Q: What does SevenNet-l3i5 (machine-learned potential) give for cubic CsRbO [#216] (remark: without LO-TO splitting)?
A: The highest zone-center phonon frequency is 130 cm-1.

Q: What does r2SCAN give for cubic MoCo$_{3}$ [#221] (remark: doubtful)?
A: The shear modulus (Hill average) is 139.0 GPa, the Young's modulus (Hill average) is 355.8 GPa, the elastic constant C11 is 386.4 GPa, the elastic constant C12 is 210.8 GPa, the elastic constant C44 is 189.2 GPa and the Poisson's ratio (Hill average) is 0.280.